DFT results

Calculations on B3 Nb1 O7 in Cmm2 with HSE06 yield a computed energy band gap of 4.26 eV.
With r²SCAN, we obtain for Au2 In3 in P63/mmc a compression modulus of 77 GPa.
Calculations on Nb3 O10 V1 in Imm2 with r²SCAN yield a volume of 15.4 Å³ per atom.
Calculations on Hg1 S4 Ta2 in R32 with HSE06 yield a computed energy band gap of 0.00 eV.
With r²SCAN, we obtain for LaLu(BO3)2 in Pmc21 a volume of 11.7 Å³ per atom.
Calculations on Bi7 Ca1 Cu7 O8 Se8 Tc1 in Pm with r²SCAN yield a volume of 17.6 Å³ per atom.
With HSE06, we obtain for Ca1 Ga1 La1 O4 in Pnma a computed direct band gap of 5.19 eV.
With r²SCAN, we obtain for Al4 Bi2 Ti7 in P21/m (remark: the magnetic order is undecided) a largest atomic magnetic moment of 0.85 Bohr magnetons, a saturation magnetisation μ_0M_s of 0.00 T and an absolute value of the spin polarization at E_F of 0.00 %.